Calculated properties

With r²SCAN, we obtain for InNScY2 (#123) an absorption of a small sphere in water (400 to 700 nm) of 15 μm²/μm³ and an absorption of a small sphere in water (700 to 1350 nm) of 2.9 μm²/μm³.

Calculations on V5W5Mo2 (C2/m) with r²SCAN yield an absorption of a small sphere in water (400 to 700 nm) of 11 μm²/μm³ and an absorption of a small sphere in water (700 to 1350 nm) of 4.2 μm²/μm³.

With r²SCAN, we obtain for Cu2Sn2Sr (#139) an absorption of a small sphere in water (400 to 700 nm) of 16 μm²/μm³ and an absorption of a small sphere in water (700 to 1350 nm) of 11 μm²/μm³.

Calculations on Hf2MgNb (#123) with r²SCAN yield an absorption of a small sphere in water (400 to 700 nm) of 15 μm²/μm³ and an absorption of a small sphere in water (700 to 1350 nm) of 6.0 μm²/μm³.

Calculations on CoSn3Y (#107) with r²SCAN yield an absorption of a small sphere in water (400 to 700 nm) of 12 μm²/μm³ and an absorption of a small sphere in water (700 to 1350 nm) of 3.6 μm²/μm³.

Calculations on In2MgZr9 (#123) with r²SCAN yield an absorption of a small sphere in water (400 to 700 nm) of 15 μm²/μm³ and an absorption of a small sphere in water (700 to 1350 nm) of 4.3 μm²/μm³.

Calculations on Ni2Yb (#227) with r²SCAN yield an absorption of a small sphere in water (400 to 700 nm) of 17 μm²/μm³ and an absorption of a small sphere in water (700 to 1350 nm) of 4.7 μm²/μm³.

Calculations on MgNiRhZr (#216) with r²SCAN yield an absorption of a small sphere in water (400 to 700 nm) of 14 μm²/μm³ and an absorption of a small sphere in water (700 to 1350 nm) of 9.8 μm²/μm³.